Q: What does r²SCAN on HSE06 geometries give for the vacancy–H complex (Va_Si–H_i) in 4H-silicon carbide (4H polytype, charge -2, spin 1/2, on the quasi-cubic site of Si, about C1 symmetry, nucleus: Si with 4 C at 1.83 to 1.90 Å, 1.83 Å from the atom with the most spin, the lower in isotropic coupling's size of 2 such) (remark: the isotropic part lacks core polarization)?
A: The ²⁹Si isotropic hyperfine coupling constant is 31.0 MHz and the anisotropic ²⁹Si hyperfine constant b (A∥ = a + 2b) is 0.80 MHz.